Computed values

Within r2SCAN, the (40-1) surface of In21Pd10La4 [No. 12] (In termination above LaIn) is found to have a surface energy of 0.98 J m-2.

Within r2SCAN, the (0001) surface of Co2Fe2Ge [No. 166] (a half layer of Ge termination above Co) is found to have a surface energy of 2.17 J m-2.